rev-vdW-DF2 gives an ordered monolayer of the sulfonic acid C18H38O3S (R-SO3H → RSO3* + H*, R = octadecyl, H* on a surface anion) on pristine m-HfO₂(-111) (2.29 molecules/nm², 1 per cell) (remark: this kind of calculation missed its lab check) a SAM thickness (uncoated surface's top atom to molecules' top atom, H atoms excluded) of 11.0 Å.
rev-vdW-DF2 gives an ordered monolayer of the silanetriol C12H25F3O3Si (O-H* + R-Si(OH)3 → O-Si(OH)2R* + H2O, R = 12,12,12-trifluorododecyl) on α-cristobalite SiO₂(101) with 4.9 Q³ silanols per nm² (4.9 molecules/nm², 2 per cell) (remark: this kind of calculation missed its lab check; the silanes aren't cross-linked) a SAM thickness (uncoated surface's top atom to molecules' top atom, H atoms excluded) of 16.2 Å.